DFT results

Ni18MnO20 (I4/mmm)
functional: Boltzmann equation in r2SCAN+U
remark: without scattering by spins
directionally averaged κ_L at 300 K (BTE, r2SCAN+U): 18.67 W m⁻¹ K⁻¹

Fe4CoZnO8 (R3m), temperature: 300, grain: 50
functional: Boltzmann equation in r2SCAN+U
remark: without scattering by spins
directionally averaged κ_L at 300 K (BTE, r2SCAN+U): 16.23 W m⁻¹ K⁻¹
lattice thermal conductivity along the least conductive direction at 300 K (BTE, r2SCAN+U): 16.02 W m⁻¹ K⁻¹
κ_L,max/κ_L,min at 300 K from the r²SCAN+U phonon BTE: 1.02
r2SCAN+U direction-averaged lattice thermal conductivity κ_L for 50 nm grains at 300 K: 5.7 W m⁻¹ K⁻¹